According to HISS, extra O atom at an interstitial site near the amorphous Al2O3/amorphous In3GaZn2O8 interface (2.2 Å into the amorphous Al2O3 layer from interface #1, charge-+2 geometry bonded to 1 Al + 1 In + 1 O, charge--2 geometry bonded to 2 Al + 1 In) (remark: one site in one model; the glass itself may hold the carrier; the same calculation in HSE06 missed its lab check) has a transition level above valence band of amorphous In3GaZn2O8 (+2/+1) of 0.45 eV.

According to HISS, Zn substituting for Hf near the a-HfO2/a-In3GaZn2O8 interface (5.4 Å from interface 1 in a-HfO2, coordinated by 6 O) (remark: one site in one model; a metastable level in HSE06; involves a charge at which the stack's own anions bond to each other; the same calculation in HSE06 missed its lab check) has a transition level above valence band of amorphous In3GaZn2O8 (0/-1) of 2.23 eV.